Computed values

r²SCAN run on Co substituting for Si at the coincidence interface of B20 CoSi(001) with Ti-terminated TiN(111), one antisite atom per 1.15 nm², matched at 6:15 surface cells, rotated by 0°, TiN strained by 1.5% and -2.4% (remark: not checked against measurements; an idealized interface, with no sites tried inside the TiN; the host has moments that may be an artifact; the interface was relaxed in a higher electronic state; the conductor would break within itself first) finished: free-surface segregation energy from a substitutional site in bulk CoSi (negative if bound) (antisite atom on the CoSi fracture surface) = -0.40 eV
r²SCAN run on Si substituting for Co at the coincidence interface of B20 CoSi(001) with bcc Ta(110), area per antisite 1.15 nm², commensurate at 6:15 surface cells, twist angle of 1°, in-plane strains of 2.7% and -3.2% in Ta (remark: not checked against measurements; an idealized interface, with no sites tried inside the Ta; the host has moments that may be an artifact; the interface was relaxed in a higher electronic state; the conductor would break within itself first) finished: free-surface segregation energy from a substitutional site in bulk CoSi (negative if bound) (antisite atom on the Ta fracture surface) = -2.60 eV
r2SCAN+rVV10 run on S substituting for Si at the coincidence interface of B20 CoSi(001) with two sheets of graphene, one solute atom in 0.77 nm², cells matched 4:15 at the surfaces, in-plane twist 15°, graphene strains 0.8% and -3% (remark: not checked against measurements; an idealized interface, with no sites tried inside the graphene; may not be fully relaxed; the host has moments that may be an artifact; the interface was relaxed in a higher electronic state) finished: free-surface segregation energy from a substitutional site in bulk CoSi (negative if bound) (solute on the CoSi fracture surface) = -2.43 eV
r²SCAN run on Sb substituted on the Si site in the B20 CoSi(001)/O-terminated low-quartz SiO2(0001) coincidence interface, 1 solute per 1.54 nm², 8:7 surface unit cell match, twist angle 0°, SiO2 strain 2.9% and 1.8% (remark: not checked against measurements; an idealized interface, with no sites tried inside the SiO2; the partner has distorted; the host has moments that may be an artifact; the interface was relaxed in a higher electronic state; the conductor would break within itself first; the fracture surfaces are metastable; the bare oxygen-rich face may have a lower form) finished: free-surface segregation energy from a substitutional site in bulk CoSi (negative if bound) (solute on the CoSi fracture surface) = -3.90 eV